stannite-type CdCu₂SiTe₄, (110) slab, outermost layer a half-occupied layer of Cu, subsurface Te
functional: r²SCAN+rVV10
surface energy: 0.66 J/m²

Ag₂HgSe₂SnTe₂ (No. 5), (100) slab, outermost layer a half-occupied layer of Ag, subsurface Te
functional: r²SCAN+rVV10
surface energy: 0.30 J/m²

Ag2SnSe2S (Cmc21), (100) surface, ending in Se over Ag
functional: r²SCAN+rVV10
surface energy: 0.25 J/m²

lanthanum cobalt oxide (LaCoO₃) (No. 62), (001) slab, outermost layer 2 O, subsurface O
functional: r2SCAN
surface energy: 1.55 J/m²

IrTi₂V (No. 40), (100) slab, outermost layer a half-occupied layer of Ti, subsurface TiVIr
functional: r2SCAN
surface energy: 2.40 J/m²

Y6In2N (Fm-3m), (111) surface, ending in Y3In over N
functional: r2SCAN
surface energy: 0.98 J/m²

Ba₂GeSe₂Te₂ (No. 11), (104̄) slab, outermost layer Ba0.5Te0.5 (out of Ba2GeSe2Te2), subsurface a half-occupied layer of Ba2GeSe2Te2, Ba1.5GeTe1.5Se2 (out of Ba2GeSe2Te2) and Ba2GeSe2Te2
functional: r²SCAN+rVV10
surface energy: 0.47 J/m²

CoGa₆La₂ (No. 225), (110) slab, outermost layer 2 Ga, subsurface La₂CoGa₂
functional: r2SCAN
surface energy: 1.09 J/m²